Relaxed structures from a DFT study of a Si vacancy near the interface of SiO2 on Si(111)

They can include metastable forms and reference structures, such as a clean host or a free molecule. Learned potentials proposed many of the starting structures, and made any amorphous part.

A periodic cell (H6O85Si181, charge -1, net moment 1 μB), relaxed in r2SCAN:
272
Lattice="11.5491 0 0 0 13.3358 0 -0.2515 0.7446 30.4363" pbc="T T T"
Si 11.524 0.141 0.345
Si 9.531 3.451 0.473
Si 3.81 0.257 0.743
Si 1.967 3.342 0.735
Si 3.78 6.787 0.726
Si 1.72 10.059 0.728
Si 5.659 10.204 0.71
Si 11.54 6.869 0.793
Si 5.762 3.344 0.895
Si 7.582 6.816 0.875
Si 11.435 2.316 1.341
Si 9.564 5.663 1.392
Si 7.705 9.116 1.397
Si 1.833 12.336 1.358
Si 7.761 2.179 1.488
Si 1.865 5.623 1.467
Si 3.73 9.033 1.475
Si 11.22 9.088 1.457
Si 8.034 13.059 1.52
Si 5.687 5.628 1.571
Si 5.733 12.372 1.579
Si 3.813 2.352 1.756
Si 11.377 2.387 3.748
Si 1.697 12.408 3.735
Si 9.209 12.499 3.66
Si 7.588 2.439 3.846
Si 1.798 5.705 3.828
Si 9.505 5.723 3.773
Si 3.687 9.066 3.829
Si 7.522 9.083 3.753
Si 11.355 9.079 3.774
Si 5.61 5.747 3.9
Si 5.524 12.393 3.913
Si 3.715 2.394 4.042
Si 11.236 11.349 4.427
Si 1.73 1.269 4.611
Si 9.461 1.297 4.632
Si 11.403 4.601 4.586
Si 7.567 4.658 4.612
Si 1.739 7.962 4.574
Si 5.619 7.986 4.624
Si 9.445 7.963 4.572
Si 3.584 11.288 4.625
Si 7.46 11.273 4.646
Si 5.669 1.284 4.679
Si 3.699 4.641 4.708
Si 11.325 11.33 6.844
Si 1.767 7.96 6.933
Si 9.462 7.959 6.944
Si 1.742 1.279 6.979
Si 5.647 1.292 7.019
Si 9.478 1.299 6.985
Si 3.701 4.641 7.037
Si 7.566 4.649 6.967
Si 11.405 4.624 6.95
Si 5.618 7.975 6.98
Si 3.647 11.298 6.982
Si 7.523 11.287 6.99
Si 9.478 3.529 7.749
Si 11.395 6.855 7.733
Si 1.692 10.192 7.695
Si 9.462 10.186 7.741
Si 3.688 0.19 7.767
Si 1.765 3.51 7.762
Si 5.649 3.529 7.761
Si 3.688 6.872 7.769
Si 7.542 6.868 7.773
Si 5.588 10.196 7.769
Si 7.561 13.508 7.78
Si 11.372 13.5 7.772
Si 1.78 3.526 10.115
Si 5.666 3.536 10.106
Si 9.486 3.542 10.1
Si 3.706 6.866 10.114
Si 7.553 6.877 10.136
Si 11.416 6.867 10.101
Si 1.73 10.183 10.067
Si 5.618 10.206 10.126
Si 9.483 10.201 10.115
Si 3.703 13.536 10.136
Si 7.563 13.519 10.129
Si 11.382 13.511 10.132
Si 7.583 2.408 10.896
Si 11.392 2.415 10.879
Si 3.732 2.451 10.879
Si 5.624 5.748 10.911
Si 1.79 5.75 10.905
Si 9.492 5.77 10.888
Si 3.673 9.095 10.861
Si 7.556 9.108 10.915
Si 11.381 9.073 10.942
Si 1.765 12.392 10.873
Si 5.633 12.424 10.931
Si 9.458 12.411 10.96
Si 7.612 2.41 13.248
Si 11.411 2.428 13.224
Si 3.762 2.486 13.228
Si 9.518 5.782 13.239
Si 3.695 9.096 13.207
Si 1.773 12.385 13.218
Si 5.634 5.742 13.271
Si 1.816 5.759 13.268
Si 7.578 9.118 13.283
Si 11.386 9.075 13.326
Si 5.647 12.434 13.3
Si 9.447 12.43 13.338
Si 1.832 1.313 13.833
Si 5.662 1.352 14.029
Si -0.117 4.649 14.017
Si 7.605 4.643 13.96
Si 5.634 7.99 13.954
Si 3.708 11.3 14.016
Si 9.524 1.329 14.13
Si 1.805 7.979 14.055
Si 11.376 11.319 14.07
Si 3.714 4.675 14.174
Si 9.445 7.963 14.151
Si 7.53 11.306 14.2
Si 1.894 1.306 16.115
Si 7.649 4.614 16.282
Si 5.65 7.991 16.278
Si 5.674 1.373 16.376
Si -0.069 4.671 16.362
Si 1.835 7.993 16.412
Si 3.694 11.291 16.36
Si 11.341 11.33 16.429
Si 9.578 1.357 16.532
Si 3.735 4.694 16.618
Si 9.42 7.912 16.559
Si 7.501 11.297 16.631
Si 3.759 13.53 17.021
Si 1.779 3.424 17.124
Si 1.725 10.231 17.104
Si 0.056 13.585 17.093
Si 5.751 3.6 17.188
Si 9.581 3.631 17.25
Si 7.396 6.741 17.211
Si -0.088 6.884 17.17
Si 7.569 13.614 17.196
Si 3.805 7.004 17.314
Si 5.509 10.109 17.279
Si 9.459 10.145 17.322
H 3.705 13.536 18.499
O 1.501 2.994 18.709
O 1.618 10.279 18.739
O 0.594 13.758 18.661
O 7.391 0.534 18.823
O 6.059 3.834 18.806
O 6.862 6.41 18.769
O 9.714 3.866 18.89
O 4.094 7.378 18.925
O 5.18 9.805 18.891
O 9.563 9.993 18.976
Si 1.242 1.627 19.539
Si 0.094 6.801 19.499
Si 6.513 5.109 19.711
H 1.113 5.814 19.929
Si 4.488 8.674 19.858
O 10.16 6.275 20.015
O 0.528 8.268 20.103
O 7.981 11.712 20.136
O 2.632 1.163 20.225
Si 9.495 4.793 20.214
Si 1.567 9.524 20.159
Si 8.06 13.32 20.171
O 9.591 13.81 20.278
Si 8.893 10.402 20.388
O 7.901 4.812 20.493
O 3.09 9.13 20.532
O 0.187 1.894 20.724
O 5.286 5.297 20.771
O 7.946 9.246 20.99
O 5.501 8.448 21.125
O 1.08 10.611 21.241
Si 10.661 0.902 21.41
O 7.328 0.561 21.46
O 4.901 1.486 21.502
O 10.204 4.183 21.515
O 10.021 10.706 21.488
Si 3.299 1.557 21.635
O -0.155 12.898 21.924
Si 6.682 9.165 22.001
Si -0.136 11.289 22.042
O 2.842 3.062 22.058
Si 6.119 0.954 22.417
Si 5.21 5.522 22.38
O 6.25 10.639 22.514
O 10.007 1.798 22.603
O 1.473 7.035 22.578
O 6.678 6.126 22.664
Si 10.512 3.337 22.846
O 2.811 13.851 22.784
O 3.983 6.49 22.858
H 0.675 7.431 22.936
O 0.518 3.258 23.177
O 5.152 4.171 23.279
O 5.651 13.02 23.271
O 7.118 8.456 23.409
O 6.642 2.063 23.451
Si 2.077 3.426 23.45
Si 2.547 6.439 23.64
O 0.016 10.893 23.585
Si 6.067 11.572 23.819
O 2.339 4.891 23.999
Si 7.126 6.941 23.973
O 9.885 4.086 24.12
Si 2.441 0.782 24.347
Si 6.132 3.344 24.271
O 8.58 6.432 24.501
O 0.905 13.69 24.547
O 2.571 2.375 24.58
O 7.423 4.153 24.77
O 4.864 11.079 24.77
O 7.395 11.661 24.758
H 9.986 13.285 24.843
O 2.348 10.982 24.929
Si 8.829 4.894 25.015
Si 0.765 10.707 24.994
O 5.975 6.622 25.079
O 2.299 7.178 25.07
O 3.434 13.31 25.329
O 0.624 9.167 25.391
O 5.336 2.93 25.612
Si 3.619 11.718 25.58
Si 11.262 13.251 25.552
O 0.094 11.74 26.044
Si 1.468 8.034 26.17
Si 7.586 12.007 26.335
O 7.575 13.618 26.526
O 9.318 4.944 26.561
Si 5.95 6.405 26.691
O 11.214 0.918 26.801
O 8.975 11.368 26.87
O 0.28 7.351 27.048
O 8.815 2.535 27.122
O 7.127 7.411 27.13
Si 5.528 3.378 27.161
O 6.2 4.869 27.17
O 4.504 6.828 27.246
O 2.557 8.603 27.219
O 6.4 11.379 27.216
O 3.822 11.481 27.17
O 1.924 2.145 27.535
Si 7.788 1.423 27.654
O 11.167 3.397 27.732
Si 9.605 3.822 27.709
Si 0.35 1.953 27.823
O 6.412 2.245 27.929
O 4.108 3.459 27.889
Si 3.864 8.085 28.027
O 4.964 9.268 28.014
Si 5.092 10.879 28.002
O 10.656 9.646 28.084
O 9.456 7.318 28.243
Si 10.912 8.02 28.22
Si 9.326 10.584 28.256
Si 7.963 7.92 28.4
O 8.106 9.535 28.529
Si 2.93 2.709 28.681
O 8.417 0.759 28.977
O 9.162 4.218 29.226
O 0.258 1.306 29.282
O 9.419 11.707 29.432
O 3.483 7.621 29.511
O 5.18 11.351 29.534
O 3.504 1.472 29.576
O 2.112 3.802 29.575
O 0.086 7.676 29.606
O 7.16 7.367 29.667
H 1.512 10.791 29.669
H 5.383 4.143 29.855
Si 9.157 13.184 30.137

A periodic cell (H6O85Si181), relaxed in r2SCAN:
272
Lattice="11.5491 0 0 0 13.3358 0 -0.2515 0.7446 30.4363" pbc="T T T"
Si 11.491 0.264 0.285
Si 9.32 3.442 0.505
Si 1.816 3.565 0.685
Si 3.731 7.006 0.73
Si 1.755 10.288 0.726
Si 5.661 10.635 0.664
Si 3.687 0.509 0.779
Si 11.423 7.03 0.772
Si 5.562 3.637 0.885
Si 7.579 7.011 0.871
Si 11.324 2.429 1.304
Si 7.329 2.186 1.426
Si 9.474 5.741 1.423
Si 1.771 12.531 1.409
Si 1.793 5.849 1.487
Si 3.764 9.29 1.453
Si 7.517 9.348 1.511
Si 9.372 10.849 1.518
Si 5.785 12.936 1.477
Si 5.633 5.889 1.599
Si 11.301 9.323 1.556
Si 3.641 2.611 1.769
Si 11.356 2.397 3.705
Si 9.443 12.174 3.651
Si 7.53 2.378 3.774
Si 1.786 5.726 3.838
Si 9.486 5.752 3.791
Si 3.703 9.131 3.814
Si 1.736 12.454 3.786
Si 5.622 12.504 3.813
Si 5.604 5.773 3.922
Si 7.462 9.103 3.864
Si 11.415 9.083 3.882
Si 3.684 2.441 4.052
Si 9.453 1.171 4.427
Si 1.708 1.314 4.632
Si 7.562 4.626 4.576
Si 11.383 4.611 4.579
Si 1.791 7.961 4.6
Si 9.439 7.989 4.59
Si 7.496 11.31 4.648
Si 11.393 11.299 4.636
Si 3.679 11.362 4.585
Si 5.634 1.327 4.715
Si 3.688 4.67 4.722
Si 5.579 7.992 4.679
Si 9.472 1.249 6.852
Si 7.565 4.638 6.939
Si 11.399 4.628 6.941
Si 1.736 1.305 6.995
Si 5.634 1.313 7.044
Si 1.785 7.973 6.957
Si 5.614 7.993 7.021
Si 9.463 7.976 6.961
Si 3.696 11.332 6.963
Si 7.54 11.316 6.996
Si 11.396 11.317 6.984
Si 3.699 4.665 7.05
Si 9.476 3.488 7.685
Si 11.399 6.861 7.731
Si 1.769 10.193 7.743
Si 3.683 0.208 7.781
Si 7.565 0.194 7.771
Si 11.364 0.189 7.777
Si 1.762 3.532 7.772
Si 5.646 3.548 7.769
Si 3.693 6.883 7.804
Si 7.545 6.861 7.762
Si 5.613 10.218 7.783
Si 9.471 10.199 7.765
Si 1.779 3.533 10.124
Si 5.667 3.541 10.112
Si 9.486 3.52 10.057
Si 3.71 6.869 10.144
Si 7.555 6.869 10.13
Si 11.419 6.865 10.101
Si 1.768 10.179 10.103
Si 5.631 10.212 10.139
Si 9.486 10.202 10.134
Si 3.701 13.539 10.147
Si 7.57 13.527 10.125
Si 11.376 13.523 10.138
Si 7.585 2.41 10.893
Si 11.389 2.42 10.883
Si 3.732 2.455 10.881
Si 5.629 5.747 10.923
Si 1.789 5.752 10.919
Si 9.493 5.752 10.863
Si 3.699 9.094 10.896
Si 7.564 9.099 10.921
Si 11.394 9.072 10.941
Si 1.764 12.397 10.879
Si 5.639 12.43 10.932
Si 9.459 12.414 10.967
Si 7.613 2.406 13.245
Si 11.407 2.424 13.227
Si 3.763 2.48 13.229
Si 9.516 5.771 13.223
Si 3.707 9.088 13.235
Si 1.772 12.381 13.225
Si 5.636 5.734 13.282
Si 1.815 5.755 13.28
Si 7.581 9.105 13.288
Si 11.39 9.066 13.328
Si 5.648 12.43 13.301
Si 9.447 12.423 13.344
Si 1.83 1.31 13.833
Si 5.664 1.346 14.026
Si 7.609 4.635 13.964
Si 11.426 4.644 14.013
Si 5.643 7.978 13.97
Si 3.709 11.296 14.027
Si 9.52 1.323 14.13
Si 1.807 7.973 14.067
Si 11.378 11.309 14.073
Si 3.713 4.665 14.179
Si 9.449 7.949 14.152
Si 7.529 11.295 14.195
Si 1.89 1.292 16.115
Si 7.65 4.597 16.286
Si 5.65 7.967 16.29
Si 5.674 1.353 16.372
Si -0.082 4.662 16.353
Si 1.83 7.978 16.425
Si 3.692 11.276 16.374
Si 11.341 11.309 16.431
Si 9.569 1.341 16.528
Si 3.73 4.671 16.622
Si 9.416 7.895 16.569
Si 7.494 11.275 16.621
Si 3.757 13.517 17.022
Si 1.76 3.414 17.114
Si 1.723 10.216 17.123
Si 0.045 13.567 17.078
Si 5.751 3.575 17.183
Si 7.392 6.716 17.226
Si -0.093 6.866 17.177
Si 7.565 13.585 17.192
Si 9.581 3.609 17.257
Si 3.8 6.976 17.313
Si 5.507 10.084 17.288
Si 9.451 10.136 17.319
H 3.711 13.532 18.499
O 0.572 13.747 18.646
O 1.434 3.001 18.693
O 7.386 0.477 18.819
O 6.072 3.793 18.798
O 6.855 6.373 18.781
O 1.623 10.263 18.759
O 9.725 3.832 18.898
O 4.092 7.336 18.924
O 5.191 9.764 18.9
O 9.544 10.022 18.974
Si 1.205 1.626 19.517
Si 0.106 6.765 19.505
Si 6.519 5.061 19.716
H 1.135 5.784 19.924
Si 4.499 8.625 19.86
O 10.181 6.23 20.034
O 0.539 8.235 20.099
O 2.616 1.188 20.172
Si 9.505 4.753 20.227
Si 1.58 9.489 20.172
O 7.938 11.685 20.219
Si 8.042 13.294 20.186
O 9.585 13.747 20.273
Si 8.879 10.381 20.402
O 7.91 4.777 20.494
O 3.106 9.095 20.536
O 0.163 1.861 20.72
O 5.294 5.212 20.786
O 7.965 9.181 20.971
O 5.521 8.361 21.114
O 1.087 10.554 21.274
O 7.319 0.624 21.443
Si 10.654 0.848 21.401
O 4.884 1.549 21.431
O 10.19 4.14 21.543
O 10.02 10.664 21.495
Si 3.28 1.595 21.577
O -0.144 12.854 21.914
O 2.804 3.09 22.013
Si 6.709 9.064 21.988
Si -0.137 11.245 22.05
Si 6.044 0.913 22.354
Si 5.205 5.418 22.395
O 6.273 10.523 22.52
O 9.985 1.732 22.595
O 1.518 7.09 22.568
O 6.675 5.992 22.711
O 2.809 13.876 22.721
Si 10.495 3.263 22.854
O 4 6.417 22.854
H 0.722 7.492 22.922
O 5.507 12.894 23.015
O 0.499 3.171 23.19
O 5.1 4.073 23.311
Si 2.053 3.414 23.423
O 7.165 8.338 23.382
O 6.478 1.888 23.554
Si 2.56 6.425 23.618
O -0.005 10.866 23.604
Si 6.011 11.55 23.725
O 2.256 4.891 23.967
Si 7.13 6.843 23.99
O 9.872 3.974 24.155
Si 2.466 0.78 24.29
Si 6.054 3.231 24.317
O 2.6 2.371 24.54
O 8.562 6.304 24.549
O 0.942 13.659 24.513
O 7.388 4.007 24.741
O 4.85 11.044 24.72
O 7.309 11.844 24.664
O 2.34 10.976 24.928
H 10.016 13.323 24.87
Si 8.778 4.752 25.025
Si 0.761 10.686 25.002
O 5.982 6.586 25.12
O 2.38 7.165 25.057
O 3.473 13.302 25.257
O 0.656 9.132 25.386
Si 3.627 11.712 25.534
Si 11.309 13.265 25.544
O 5.311 2.903 25.713
O 0.108 11.745 26.05
Si 1.538 8.013 26.144
Si 7.566 11.974 26.256
O 9.174 4.734 26.595
O 8.969 11.228 26.574
Si 5.99 6.408 26.733
O 7.578 13.529 26.723
O 11.317 0.968 26.769
O 0.406 7.258 27.052
O 7.152 7.452 27.145
O 6.433 11.232 27.122
O 3.855 11.503 27.129
Si 5.557 3.386 27.239
O 6.259 4.87 27.213
O 2.617 8.63 27.18
O 4.567 6.854 27.334
O 1.934 2.339 27.504
O 8.898 2.292 27.519
Si 0.382 2.03 27.8
O 11.139 3.446 27.795
Si 9.55 3.739 27.814
O 10.774 9.568 27.787
Si 7.725 1.273 27.92
O 6.405 2.23 28.039
O 4.145 3.576 27.966
Si 9.501 10.561 27.953
Si 5.115 10.915 27.976
Si 10.969 7.976 28.125
Si 3.877 8.119 28.056
O 9.504 7.287 28.164
O 4.948 9.321 28.158
Si 8.048 7.974 28.365
O 8.299 9.581 28.491
Si 2.894 2.887 28.69
O 9.836 11.788 28.956
O 0.348 1.363 29.26
O 9.077 4.283 29.275
O 8.151 13.825 29.301
O 3.404 7.673 29.524
O 5.253 11.545 29.457
O 3.397 1.634 29.599
O 2.066 3.997 29.563
O 0.027 7.816 29.605
O 7.238 7.525 29.674
H 1.473 10.969 29.67
H 5.188 4.45 29.849
Si 9.357 12.939 30.043

A periodic cell (H6O85Si181), relaxed in r2SCAN:
272
Lattice="11.5491 0 0 0 13.3358 0 -0.2515 0.7446 30.4363" pbc="T T T"
Si 11.523 0.15 0.331
Si 9.532 3.428 0.455
Si 3.812 0.265 0.731
Si 1.966 3.334 0.724
Si 3.776 6.78 0.709
Si 1.72 10.09 0.702
Si 5.671 10.249 0.686
Si 11.528 6.805 0.764
Si 5.764 3.34 0.883
Si 7.588 6.775 0.861
Si 11.437 2.316 1.34
Si 9.56 5.625 1.395
Si 7.684 9.059 1.442
Si 1.83 12.358 1.358
Si 7.763 2.183 1.487
Si 1.876 5.61 1.478
Si 3.74 9.017 1.478
Si 11.298 9.003 1.511
Si 8.043 13.07 1.517
Si 5.675 5.62 1.577
Si 5.743 12.398 1.583
Si 3.814 2.357 1.755
Si 11.379 2.386 3.748
Si 1.7 12.412 3.736
Si 9.203 12.512 3.666
Si 7.588 2.439 3.844
Si 1.797 5.699 3.834
Si 9.507 5.713 3.778
Si 3.691 9.074 3.829
Si 7.534 9.088 3.796
Si 11.348 9.087 3.824
Si 5.609 5.741 3.904
Si 5.522 12.397 3.915
Si 3.716 2.392 4.041
Si 11.234 11.37 4.435
Si 1.729 1.271 4.616
Si 9.462 1.306 4.64
Si 11.405 4.596 4.595
Si 7.566 4.655 4.619
Si 9.446 7.945 4.601
Si 1.752 7.954 4.579
Si 5.613 7.976 4.63
Si 3.584 11.293 4.629
Si 5.67 1.287 4.684
Si 3.699 4.635 4.716
Si 7.46 11.288 4.659
Si 1.765 7.964 6.941
Si 11.322 11.337 6.853
Si 1.743 1.281 6.984
Si 5.647 1.294 7.023
Si 9.478 1.303 6.992
Si 3.701 4.641 7.043
Si 11.406 4.623 6.959
Si 7.566 4.65 6.974
Si 5.621 7.98 6.988
Si 9.463 7.958 6.968
Si 3.648 11.301 6.987
Si 7.523 11.292 7.002
Si 11.398 6.853 7.744
Si 1.692 10.197 7.698
Si 9.461 10.191 7.749
Si 3.689 0.193 7.772
Si 1.765 3.511 7.769
Si 5.649 3.53 7.768
Si 9.477 3.532 7.757
Si 3.689 6.874 7.771
Si 7.54 6.867 7.783
Si 5.587 10.2 7.775
Si 7.561 13.513 7.788
Si 11.372 13.507 7.779
Si 1.78 3.528 10.121
Si 5.666 3.538 10.112
Si 9.486 3.545 10.107
Si 3.706 6.87 10.118
Si 7.552 6.879 10.146
Si 11.418 6.869 10.11
Si 1.728 10.188 10.071
Si 5.617 10.209 10.132
Si 9.483 10.205 10.123
Si 3.703 13.538 10.141
Si 7.562 13.523 10.136
Si 11.381 13.514 10.139
Si 7.582 2.411 10.901
Si 11.391 2.418 10.884
Si 3.732 2.453 10.883
Si 1.791 5.752 10.909
Si 5.622 5.751 10.915
Si 9.492 5.772 10.892
Si 3.672 9.099 10.864
Si 7.556 9.112 10.92
Si 11.382 9.077 10.946
Si 1.765 12.396 10.877
Si 5.633 12.427 10.935
Si 9.458 12.415 10.966
Si 11.411 2.43 13.228
Si 3.762 2.488 13.231
Si 9.518 5.785 13.242
Si 3.694 9.1 13.21
Si 1.773 12.388 13.221
Si 7.612 2.413 13.252
Si 5.633 5.746 13.274
Si 1.817 5.763 13.271
Si 7.577 9.122 13.287
Si 11.386 9.079 13.33
Si 5.647 12.437 13.304
Si 9.446 12.433 13.343
Si 1.832 1.316 13.835
Si 5.662 1.355 14.031
Si 7.604 4.647 13.96
Si -0.116 4.652 14.018
Si 5.633 7.994 13.954
Si 3.708 11.303 14.018
Si 9.524 1.332 14.134
Si 1.805 7.982 14.056
Si 11.377 11.323 14.072
Si 3.714 4.677 14.176
Si 9.445 7.966 14.152
Si 7.53 11.309 14.205
Si 1.894 1.309 16.116
Si 7.649 4.617 16.28
Si 5.649 7.995 16.277
Si 5.673 1.375 16.377
Si -0.068 4.675 16.362
Si 1.835 7.995 16.412
Si 3.694 11.294 16.362
Si 11.342 11.333 16.43
Si 9.578 1.36 16.534
Si 3.735 4.697 16.618
Si 9.42 7.914 16.557
Si 7.502 11.301 16.636
Si 3.758 13.533 17.021
Si 1.779 3.428 17.123
Si 1.725 10.234 17.104
Si 0.056 13.589 17.094
Si 5.751 3.602 17.185
Si 9.581 3.634 17.248
Si 7.397 6.744 17.207
Si -0.088 6.888 17.169
Si 7.569 13.618 17.198
Si 3.805 7.007 17.312
Si 5.509 10.112 17.279
Si 9.46 10.146 17.32
H 3.704 13.54 18.499
O 1.502 2.998 18.707
O 1.619 10.28 18.738
O 0.595 13.762 18.66
O 7.39 0.542 18.824
O 6.061 3.836 18.801
O 6.863 6.413 18.763
O 9.714 3.87 18.886
O 4.093 7.38 18.922
O 5.179 9.807 18.89
O 9.569 9.989 18.972
Si 1.244 1.631 19.538
Si 0.095 6.802 19.498
Si 6.514 5.112 19.705
H 1.113 5.813 19.922
Si 4.487 8.676 19.856
O 10.161 6.278 20.012
O 0.53 8.268 20.102
O 7.986 11.713 20.12
O 2.635 1.166 20.222
Si 9.495 4.797 20.21
Si 1.568 9.525 20.158
Si 8.062 13.321 20.168
O 9.591 13.817 20.276
Si 8.895 10.403 20.381
O 7.901 4.816 20.489
O 3.09 9.13 20.532
O 0.19 1.899 20.724
O 5.286 5.301 20.763
O 7.946 9.249 20.984
O 5.502 8.448 21.122
O 1.08 10.612 21.24
Si 10.663 0.906 21.407
O 7.33 0.547 21.464
O 4.904 1.479 21.503
O 10.202 4.186 21.512
O 10.019 10.71 21.484
Si 3.302 1.556 21.633
O -0.154 12.901 21.92
Si 6.682 9.168 21.993
Si -0.137 11.292 22.035
O 2.848 3.06 22.06
Si 6.122 0.951 22.417
Si 5.211 5.526 22.37
O 6.248 10.642 22.509
O 10.014 1.801 22.605
O 1.469 7.014 22.567
O 6.679 6.128 22.658
Si 10.516 3.341 22.841
O 2.812 13.848 22.78
O 3.984 6.493 22.851
H 0.659 7.392 22.916
O 0.521 3.274 23.175
O 5.154 4.174 23.27
O 5.658 13.023 23.286
O 6.646 2.065 23.446
O 7.12 8.461 23.403
Si 2.081 3.427 23.45
Si 2.548 6.434 23.631
O 0.012 10.898 23.581
Si 6.069 11.568 23.816
O 2.355 4.888 24.009
Si 7.127 6.946 23.962
O 9.885 4.088 24.117
Si 2.437 0.781 24.339
Si 6.133 3.347 24.259
O 8.577 6.436 24.501
O 0.9 13.687 24.539
O 2.565 2.372 24.581
O 7.42 4.155 24.77
O 4.866 11.077 24.772
O 7.399 11.643 24.759
H 9.978 13.285 24.845
O 2.345 10.971 24.928
Si 8.827 4.896 25.005
Si 0.76 10.707 24.987
O 5.974 6.628 25.071
O 2.299 7.186 25.058
O 3.424 13.306 25.327
O 0.609 9.169 25.393
Si 11.259 13.248 25.544
O 5.335 2.935 25.604
Si 3.615 11.715 25.569
O 0.092 11.739 26.042
Si 1.463 8.034 26.153
Si 7.585 11.996 26.331
O 7.562 13.607 26.523
O 9.312 4.94 26.556
Si 5.945 6.409 26.677
O 11.216 0.912 26.799
O 8.973 11.369 26.889
O 0.277 7.345 27.036
O 8.824 2.52 27.116
Si 5.532 3.384 27.148
O 7.113 7.428 27.127
O 6.201 4.878 27.167
O 4.5 6.83 27.238
O 2.546 8.602 27.216
O 6.405 11.356 27.215
O 3.82 11.479 27.164
O 1.928 2.146 27.528
Si 7.783 1.419 27.64
O 11.17 3.397 27.727
Si 9.607 3.815 27.692
Si 0.353 1.953 27.809
O 6.417 2.253 27.922
O 4.116 3.465 27.888
Si 3.852 8.081 28.017
O 4.948 9.268 28.041
Si 5.087 10.875 27.988
O 10.655 9.638 28.102
O 9.448 7.313 28.233
Si 10.907 8.009 28.202
Si 9.326 10.58 28.266
Si 7.958 7.918 28.392
O 8.108 9.53 28.558
Si 2.935 2.713 28.667
O 8.409 0.744 28.966
O 9.162 4.207 29.216
O 0.262 1.31 29.275
O 3.466 7.608 29.502
O 5.185 11.369 29.522
O 9.425 11.69 29.461
O 3.507 1.476 29.569
O 2.116 3.803 29.569
O 0.079 7.65 29.591
H 1.488 10.784 29.646
O 7.158 7.354 29.661
H 5.384 4.15 29.845
Si 9.156 13.187 30.125
